We ran r2SCAN meta-GGA on WTcRuGa in #216 and found that its formation energy is -0.25 eV per atom. When CaY2Sb2Te3 in #139 is calculated with r2SCAN meta-GGA, the formation energy is -1.35 eV per atom. When Mg6GaAl2 in P-62m is calculated with r2SCAN meta-GGA, the formation energy is -0.05 eV per atom. When CsCu3NiTe3 in #25 is calculated with r2SCAN+rVV10, the formation energy is -0.29 eV per atom. When CaY2O4 in #227 is calculated with r2SCAN meta-GGA, the formation energy is -3.63 eV per atom. When YTcB2 in #62 is calculated with r2SCAN meta-GGA, the formation energy is -0.61 eV per atom. We ran r2SCAN meta-GGA on Nb2NO6F in #8 and found that its formation energy is -2.12 eV per atom. We ran r2SCAN meta-GGA on Ta4FeP in #124 and found that its formation energy is -0.38 eV per atom. When LiSi6S in #166 is calculated with r2SCAN+rVV10, the formation energy is -0.34 eV per atom. When MgZn12 in #191 is calculated with r2SCAN meta-GGA, the formation energy is 0.01 eV per atom. We ran r2SCAN+rVV10 on Ba5CaC12O12N12 in #155 and found that its formation energy is -1.42 eV per atom. When CaZnN in #129 is calculated with GGA-PBEsol, the formation energy is -0.54 eV per atom. We ran r2SCAN meta-GGA on NaPbP in #194 and found that its formation energy is -0.10 eV per atom. We ran r2SCAN meta-GGA on TlZrN2 in P63/mmc and found that its formation energy is -0.52 eV per atom. We ran r2SCAN+rVV10 on IrTeI in #156 and found that its formation energy is -0.20 eV per atom. When SrHf2N3 in P-3m1 is calculated with r2SCAN meta-GGA, the formation energy is -1.72 eV per atom. When YRu3Si2 in P6/mmm is calculated with GGA-PBEsol, the formation energy is -0.68 eV per atom. When LiAlTeCl2 in #31 is calculated with r2SCAN meta-GGA, the formation energy is -1.45 eV per atom. Experiment gives Ag2F (P-3m1) a formation enthalpy of -211 kJ/mol (298.15 K). We ran r2SCAN+rVV10 on Ag2F in #139 and found that its formation energy is -0.82 eV per atom. We ran r2SCAN meta-GGA on RbBe2F5 in #155 and found that its formation energy is -3.42 eV per atom. When SrCuThPS2 in #63 is calculated with r2SCAN+rVV10, the formation energy is -1.69 eV per atom. When RbGaCl4 in Pnma is calculated with r2SCAN+rVV10, the formation energy is -1.81 eV per atom. When Zr5AlSn3 in P63/mcm is calculated with r2SCAN meta-GGA, the formation energy is -0.66 eV per atom. We ran r2SCAN meta-GGA on Au3TlGe in #38 and found that its formation energy is -0.03 eV per atom. We ran r2SCAN meta-GGA on Cs3PdC2 in #182 and found that its formation energy is 0.01 eV per atom. We ran r2SCAN meta-GGA on Lu2TiO5 in P-1 and found that its formation energy is -3.67 eV per atom. When GaI in Cmcm is calculated with r2SCAN+rVV10, the formation energy is -0.30 eV per atom. We ran HSE06 hybrid DFT on SrYO2I in Cmcm and found that its formation energy is -2.90 eV per atom. When KNa2B3O6 in #14 is calculated with r2SCAN meta-GGA, the formation energy is -2.43 eV per atom. We ran r2SCAN meta-GGA on SrCo4Si2P10 in #58 and found that its formation energy is -0.55 eV per atom. We ran r2SCAN+D4 on LiTe2Cl3 in #12 and found that its formation energy is -0.96 eV per atom. When Ba2S3 in #72 is calculated with r2SCAN+rVV10, the formation energy is -1.69 eV per atom.